DFT results

Cs2CuPuBr6 (C2/m) was studied in r²SCAN+rVV10, where its site-resolved magnetic moment (Pu) equals 4.79 μ_B.
La<sub>3</sub>AgGeS<sub>7</sub> (No. 173) was studied in r²SCAN, where its principal component of the electric field gradient at the germanium site equals -2.54 ×10²¹ V/m², its asymmetry parameter of the electric field gradient at Ge equals 0.00, its Ge quadrupolar coupling constant C<sub>Q</sub> (absolute value) equals 12.1 MHz and its Ge NQR frequency ν<sub>NQR</sub> (highest line) equals 2.01 MHz.
Rb<sub>2</sub>SrPaTe<sub>4</sub> (No. 10) was studied in r²SCAN+rVV10 shifted to the HSE06 gap, where its theoretical onset–gap separation (E<sub>onset</sub> − E<sub>gap</sub>) equals 1.10 eV, its lowest photon energy with direct absorption coefficient α<sub>dir</sub> ≥ 10 μm⁻¹ equals 3.69 eV, its direct optical absorption coefficient α at λ = 589 nm equals 0.18 per μm and its maximum theoretical PV efficiency for a 0.5-micrometer-thick absorber (direct absorption only) equals 7.9 %.
The 119Sn Mössbauer spectrum of Ba<sub>2</sub>Au<sub>2</sub>Sn<sub>3</sub> (No. 63) was studied in r²SCAN, where its average isomer shift relative to CaSnO<sub>3</sub> or SnO<sub>2</sub> equals 2.10 mm/s.
Within r²SCAN, AgSnVO5 (C2/c) is found to have a V quadrupolar coupling constant C<sub>Q</sub> (absolute value) of 2.55 MHz and a V NQR frequency ν<sub>NQR</sub> (highest line) of 0.546 MHz.
V<sub>3</sub>As<sub>2</sub> (No. 83) was studied in r²SCAN, where its elastic stiffness C11 equals 235 GPa, its elastic stiffness C12 equals 73.8 GPa, its elastic stiffness C13 equals 54.9 GPa, its elastic stiffness C33 equals 153 GPa, its elastic stiffness C44 equals 86.0 GPa and its elastic stiffness C66 equals 84.0 GPa.
Pr<sub>2</sub>TmCuS<sub>5</sub> (No. 36) was studied in r²SCAN shifted to the HSE06 gap (remark: 4f levels left out), where its theoretical onset–gap separation (E<sub>onset</sub> − E<sub>gap</sub>) equals 0.39 eV, its lowest photon energy with direct absorption coefficient α<sub>dir</sub> ≥ 10 μm⁻¹ equals 1.52 eV, its direct optical absorption coefficient α at λ = 589 nm equals 6.3 per μm and its maximum theoretical PV efficiency for a 0.5-micrometer-thick absorber (direct absorption only) equals 23.5 %.
Within r²SCAN, LaCoN3 (C2/m) is found to have a rigidity modulus of 22.3 GPa, an E of 61.4 GPa, a lateral contraction ratio ν of 0.37, a mass density of 5.07 g/cc, a bulk modulus under hydrostatic loading of 79.9 GPa and a universal elastic anisotropy index of 3.2.
Within r²SCAN+U, BiCuF<sub>6</sub> (No. 225) is found to have a principal component of the electric field gradient at the copper site of -3.32 ×10²¹ V/m², an asymmetry parameter of the electric field gradient at Cu of 0.00, a Cu quadrupolar coupling constant C<sub>Q</sub> (absolute value) of 17.6 MHz, a Cu NQR frequency ν<sub>NQR</sub> (highest line) of 8.82 MHz, a principal component of the electric field gradient at the fluorine site of 17.3 ×10²¹ V/m² and an asymmetry parameter of the electric field gradient at F of 0.00.
Within HSE06, Ba<sub>4</sub>In<sub>6</sub>O<sub>13</sub> (No. 45) is found to have a theoretical direct band gap of 1.65 eV and a theoretical E<sub>gap</sub> with SO coupling of 1.65 eV.
K<sub>2</sub>CdMnCl<sub>6</sub> (No. 225) was studied in r²SCAN+U+rVV10, where its theoretical band gap equals 2.7 eV.
TiMn<sub>2</sub>Pt<sub>9</sub> (No. 123) was studied in r²SCAN+SOC, where its magnetic anisotropy energy density equals -1.19 MJ/m³, its anisotropy energy E<sub>ani</sub> equals -0.67 meV per magnetic atom and its net spin magnetization equals 0.62 T.
Cu<sub>2</sub>NiS<sub>4</sub> (No. 74) was studied in r²SCAN, where its E<sub>form</sub> equals -0.3 eV/atom.
Within r²SCAN, YAu<sub>4</sub>Sn (No. 191) is found to have an occupation n_4d per Y atom of 2.2, an occupied Y 4d band center relative to the Fermi level of -3.01 eV, an occupation n_5d per Au atom of 9.7, an occupied Au 5d band center relative to the Fermi level of -4.48 eV, an occupation n_5s per Sn atom of 1.7 and an occupied Sn 5s band center relative to the Fermi level of -7.08 eV.
Sr2FeAlO6 (P4/mmm) was studied in r²SCAN+U, where its ε″ (interband, 3 eV) equals 6.0 and its ε″ (interband, 5 eV) equals 0.83.
Within r²SCAN, Y<sub>2</sub>CSb (No. 194) is found to have an occupation n_4d per Y atom of 1.9, an occupation n_2p per C atom of 3.4, an occupied C 2p band center relative to the Fermi level of -1.66 eV, an occupation n_5s per Sb atom of 1.6, an occupied Sb 5s band center relative to the Fermi level of -9.24 eV and an occupation n_5p per Sb atom of 3.6.